First-principles data

Task: estimate the rev-vdW-DF2 result for the band of the O-H stretch of hydrogen-bonded OH bonded to Hf and Si (mixed with the O-H stretch of hydrogen-bonded OH bonded to Si; one mode per cell) at the reacting site after the step O-HfI3* + H2O → O-HfI2(OH)* + HI (earlier: HfI4 binds at O-H and loses I as HI) on α-cristobalite SiO2(101) with 4.9 single silanols per nm² (1.6 nm² cell) (remark: not checked against measurements; the product may have lower forms).
Answer: IIR per cell (E ⊥ surface) 210 km/mol